Q: What does PBEsol give for Ag$_3$Si (No. 25)?
A: The electronic DOS in a window of about ±0.2 eV centered on the Fermi energy is 0.296 states/eV per atom, the average electron speed at the Fermi level is 9.292 10⁵ m/s, the G$_H$ is 21.34 GPa, the VRH Young's modulus is 60.37 GPa, the Poisson's ratio (Voigt–Reuss–Hill average) is 0.415 and the polycrystalline longitudinal elastic wave velocity v$_l$ is 4.029 km/s.

Task: estimate the PBEsol result for Ba$_2$HgCu (No. 160).
Answer: stiffness matrix element C13 7.92 GPa, stiffness matrix element C33 16.67 GPa, stiffness matrix element C44 4.88 GPa, Poisson's ratio (Voigt–Reuss–Hill average) 0.347, polycrystalline longitudinal elastic wave velocity v$_l$ 2.003 km/s and transverse acoustic velocity v$_T$ in polycrystalline form 0.970 km/s